Task: estimate the r2SCAN result for a neutral Y vacancy in Y5CuS4 (space group C2/m).
Answer: M_tot(with vacancy) − M_tot(pristine) 0.00 μ_B